Calculations on Mg5Ni (space group P4/mmm) with DFT (PBEsol) yield a lowest optical phonon at the zone centre (negative if imaginary) of 92.92 cm⁻¹.

With MACE-MPA-0 (machine-learned potential), we obtain for ScRhPtIn (space group I-4m2) a lowest optical phonon at the zone centre (negative if imaginary) of 99.38 cm⁻¹.

With MACE-MPA-0 (machine-learned potential), we obtain for Ca4FeO5 (space group I4/m) a lowest optical phonon at the zone centre (negative if imaginary) of 97.51 cm⁻¹.

With DFT (PBEsol), we obtain for SrRh2Zn (space group R-3m) a lowest optical phonon at the zone centre (negative if imaginary) of 49.62 cm⁻¹.

Calculations on BaCaZnBi2 (space group Cmc21) with PET-OMat-S (machine-learned potential) yield a lowest optical phonon at the zone centre (negative if imaginary) of 40.04 cm⁻¹.

With PET-OMat-S (machine-learned potential), we obtain for CaNi2In2 (space group C2/m) a lowest optical phonon at the zone centre (negative if imaginary) of 108.5 cm⁻¹.

Calculations on Mg4Pd3Au (space group R-3m) with EAM (force field) yield a lowest optical phonon at the zone centre (negative if imaginary) of 64.62 cm⁻¹.

Calculations on CoPtSe4 (space group P2/m) with rVV10 yield a lowest optical phonon at the zone centre (negative if imaginary) of 105.8 cm⁻¹.

Calculations on Ti5GaSb2 (space group I4/mcm) with DFT (PBEsol) yield a lowest optical phonon at the zone centre (negative if imaginary) of 87.87 cm⁻¹.

Calculations on Nb3TiC2Ge2 (space group P3m1) with DFT (PBEsol) yield a lowest optical phonon at the zone centre (negative if imaginary) of 98.84 cm⁻¹.

Calculations on LaAg2Zn (space group R-3m) with PET-OMAD-S (machine-learned potential) yield a lowest optical phonon at the zone centre (negative if imaginary) of 51.26 cm⁻¹.

Calculations on TiCoSi (space group P21/m) with DFT (PBEsol) yield a lowest optical phonon at the zone centre (negative if imaginary) of 102.0 cm⁻¹.

With DFT (PBEsol), we obtain for Ta2Fe3Co (space group P63/mmc) a lowest optical phonon at the zone centre (negative if imaginary) of 68.71 cm⁻¹.

Calculations on SrAu6Si (space group R-3m) with MACE-MPA-0 (machine-learned potential) yield a lowest optical phonon at the zone centre (negative if imaginary) of 33.71 cm⁻¹.

Calculations on InSnBr3 (space group R-3) with DFT (PBEsol) yield a lowest optical phonon at the zone centre (negative if imaginary) of 23.07 cm⁻¹.

Calculations on Mn2Fe2Co (space group Fmmm) with DFT (r2SCAN) (remark: doubtful: it relaxed to a cell whose proportions differ from the given one's by over 8%) yield a lowest optical phonon at the zone centre (negative if imaginary) of 23.99 cm⁻¹.